According to HSE06, an indium–hydrogen defect pair (In_{Hf}–H_{i}) in baddeleyite-type HfO2 (M_tot = 1 μ_B at q = -1, M_tot = 0 μ_B at q = -2, metastable state at q = -1) (remark: one charge is never the lowest (negative U); the pair isn't bound at some charges; the host also self-traps holes; such energies were too low in their lab check) has a vertical emission energy if radiative (hole capture at charge -2) of 1.23 eV and a vertical photoionization energy (hole release from charge -1) of 5.11 eV.
According to PBEsol ΔSCF on r2SCAN+rVV10 geometries, a C atom (bonded to 3 H and C; C-C 1.48 Å) of intact adsorbed acetylacetone (enol) on hydroxylated (001) face of anatase-phase TiO2 bearing 4.7 terminal OH groups per square nanometer (0.78 nm⁻² coverage) (remark: not checked against measurements; the real surface's full reconstruction is left out) has a core-level C 1s binding-energy shift (relative to C bonded to 3 H and C in gaseous Hacac, 1.49 Å from its heavy neighbour) of -0.11 eV.
At the r2SCAN level, an O atom (bonded to 3 Ga; 3.21 Å from the defect) at an O vacancy (charge +2; the missing O was bonded to 3 Ga; nearest metals Ga at 2.1 Å, Ga at 2.2 Å, Ga at 3.0 Å, Ga at 3.1 Å and Ga at 3.3 Å) in am-Ga2O3 (remark: not checked against measurements; a learned potential made the glass; without the cell's charged background, about 0.2 eV higher per unit of positive charge; with the core hole its sign may differ) shows an initial-state O 1s binding-energy shift (relative to its element's mean in the defect-free film) of 0.76 eV and an initial-state O 1s binding-energy shift (relative to the same atom without the defect) of 0.36 eV.
According to r2SCAN, the Σ59 (553)[1-10] symmetric tilt grain boundary in fcc Cu (normal tension at 0 K, lateral dimensions held fixed, 50-site periodic bicrystal, 2.5 Å narrowest, boundaries 12 Å apart, 450 eV basis cutoff, strain taken against the clean bicrystal's length) (remark: not fully relaxed) has a radius of the largest void, to the nearest nucleus (at 15% strain) of 3.2 Å and a largest lateral slip between neighbouring atoms (at 15% strain) of 2.0 Å.
At the optB88-vdW//rev-vdW-DF2 level, the reaction Rh(MeCp)(chd)* → Rh(cyclo[C(CH2)CHCHCHCH])(chd)* + H* on Rh(211) precovered with 1.7 (MeCp) per nm² (1.78 nm² cell, chd: 1,3-cyclohexadiene) (remark: the same calculation in rev-vdW-DF2 missed its lab check on clean surfaces' barriers; the layer has a lower arrangement that the search missed) shows an energy of the transition state relative to the gas-phase reactant of -2.00 eV and an energy of the transition state less that on the clean surface, both relative to the gas of 0.52 eV.
According to r2SCAN on HSE06 geometries, an aluminum–nitrogen defect pair (Al_{C}–N_{C}) in cubic C (No. 227) (charge -1, spin 1/2, about Cs symmetry, nucleus: Al with 1 N at 1.71 Å and 3 C at 1.78 to 1.80 Å, part of the defect, 2.64 Å from the atom with the most spin) (remark: the isotropic part lacks core polarization) has an isotropic ²⁷Al hyperfine coupling a of -1.98 MHz and an axial ²⁷Al hyperfine coupling b (A∥ = a + 2b) of 0.71 MHz.
According to r2SCAN, an In atom (neighbours O at 2.10, 2.14, 2.14 and 2.21 Å; H at 1.80 Å; nearest metal In at 3.32 Å; 1.8 Å from the defect) at an O vacancy with one H 3.1 Å away (charge -1; as H on metal; the missing O was bonded to 4 In; the metals nearest to the vacant site are In at 1.7 Å, In at 1.9 Å, In at 2.2 Å, In at 3.1 Å and In at 3.7 Å) in amorphous mixed oxide of indium, gallium and zinc in the atomic proportions 10:1:1 (remark: not checked against measurements; a learned potential made the glass; it may ionize in a larger cell; metals trap two of the electrons, and in HSE06 such forms are almost never as stable as charge +1; without the cell's charged background, about 0.2 eV higher per unit of positive charge; with the core hole its sign may differ) has an initial-state In 1s binding-energy shift (relative to its element's mean in the defect-free film) of 0.33 eV and an initial-state In 1s binding-energy shift (relative to the same atom without the defect) of -0.03 eV.
According to r2SCAN+rVV10, an N atom (bonded to 2 C and W, and to Ru of the surface) of intact adsorbed W(NtBu)2(NMe2)2 on Ru(0001) (clean surface) (0.63 nm⁻² coverage) (remark: partly dissociated, with a bond stretched by over 18%; at best metastable, as a reacted form is lower) has a shortest bond length N-C of 1.45 Å, a longest bond length N-C of 1.46 Å, a bond length N-W of 2.36 Å, a bond length N-Ru (to the surface) of 2.15 Å and a height above the adsorbate-free surface's top heavy atom of 2.2 Å.
According to r2SCAN molecular dynamics, one impact of a neutral 25 eV Ar atom on bare TiN(100) (incident along the normal, on a line that passes 0.63 Å from N at the top and 1.49 Å from Ti 0.2 Å below the top, slab at 0 K, depths below the host's highest atom, negative above it) (remark: one trajectory, not a mean) has a depth of the projectile (at 41.2 fs) of -0.59 Å, a depth of the projectile (at 77.6 fs) of -0.99 Å, a depth of the projectile (at 99.6 fs) of -1.62 Å, a depth of the projectile (at 118.6 fs) of -2.28 Å, a depth of the projectile (at 149.9 fs) of -3.56 Å and a depth of the projectile (at 164.5 fs) of -4.20 Å.
At the r2SCAN level, an O atom (bonded to 1 In, 1 Ga and 2 Zn at 1.90 to 2.12 Å) in amorphous In-Ga-Zn oxide (In:Ga:Zn = 2:1:2) (defect-free, quenched sample 6) (remark: such values missed their lab check; a learned potential made the glass) shows a quadrupole coupling C_Q of ¹⁷O of 2.16 MHz and a field-gradient asymmetry η of 0.13.
According to r2SCAN ΔSCF on HSE06 geometries, a Si atom (bonded to 3 O at 1.62 to 1.64 Å and 1 C at 1.96 Å; 1.0 Å from the defect's centre; 1.4 Å into the amorphous SiO2 from the interface at the C face (000-1) of 4H-SiC) at an O vacancy (charge 0; 0.6 Å into the amorphous SiO2 from the interface at the C face (000-1) of 4H-SiC) in a stack of SiO2/4H-SiC structure (polar faces) after nitridation (remark: atoms' shifts narrowly missed their lab check; one small model of the interface; a lower structure may be missing; the frozen core made Si's shifts 12% too large in test molecules; includes this model's interface dipole) has a core-level Si 2p binding-energy shift (relative to the mean line inside the 4H-SiC without the defect) of 2.23 eV.
According to HSE06 on r2SCAN geometries, an In atom (bonded to 6 O at 2.08 to 2.55 Å) in a-InZnO (In:Zn = 5:1) (pristine structure from quench run 4) (remark: such values missed their lab check, which had only other elements; a learned potential made the glass) has a quadrupole coupling C_Q of ¹¹⁵In of -212 MHz.
According to r2SCAN, a tungsten–hydrogen defect pair (W_{Hf}–H_{i}) in ZrHfO4 (No. 7) (M_tot = 2 μ_B at q = -1, M_tot = 1 μ_B at q = -2, metastable state at q = -1) (remark: this method missed its lab check) has a transition level above valence band (-1/-2) of 3.70 eV and a transition level below conduction band (-1/-2) of 0.76 eV.
According to r2SCAN, C on O's site in MgO (Fm-3m) (net spin 1 μB at charge +5 and 0 μB at charge +4) (remark: it has rearranged away from the named sites; one charge is never the lowest (negative U); an unsure charge correction; one charge would lose its carrier to a band; from an extrapolated curve; such barriers missed their lab check, and real ones can be far lower) has a Marcus capture barrier (hole capture at charge +4) of 0.93 eV.
At the DD-RSH-CAM level, an erbium-for-lanthanum substitution (Er_{La}) in rhombohedral AlLaO3 (remark: this charge state isn't settled) shows a distance from the Er atom to its nearest neighbour, O (charge +2) of 2.32 Å, a displacement of the Er atom from the lattice site (charge +2) of 0.33 Å, a distance from the Er atom to its nearest neighbour, O (charge 0) of 2.38 Å and a displacement of the Er atom from the lattice site (charge 0) of 0.07 Å.
At the r2SCAN level, NaCl-type AlN with 16.7% Be and 16.7% Ge substitution on the cation sublattice (stress-free, Al32Be8Ge8N48 SQS supercell, one configuration) (remark: the same calculation in r2SCAN+rVV10 missed its lab check) shows an energy relative to the wurtzite phase of 531.9 meV per formula unit.